DFT results

crystal	space group	system	functional	result
Al3As2Sb	No. 156	(11-20) slab, 4.1 Å film	r²SCAN+rVV10	electron affinity 3.64 eV
Ta2AsP	No. 187	(11-20) slab, 5.0 Å film	DFT (PBE)	surface energy 1.95 J/m2
NbLiF6	No. 148	niobium-site tantalum, 1 in 4	DFT (PBEsol)	lattice constant c 13.57 Å; mean distance from the doped site to its 6 nearest neighbours 1.911 Å
Sr4Au4AsPBi2	No. 44	-	DFT (PBEsol)	mean distance from P to its 3 nearest neighbours 2.599 Å